[LAK on r2SCAN geometries] low-density non-crystalline InGaZnO4 (mass density 5.53 g/cm³), O atom (bonded to 1 In, 1 Ga and 2 Zn; 3.27 Å from the defect) at an O vacancy (charge +2; the missing O was bonded to 2 In and 1 Ga; nearest metals In at 2.5 Å, Ga at 3.0 Å, In at 3.0 Å, Zn at 3.1 Å and In at 3.3 Å) (remark: such values missed their lab check; a learned potential made the glass): nuclear quadrupole coupling constant C_Q of ¹⁷O = 2.49 MHz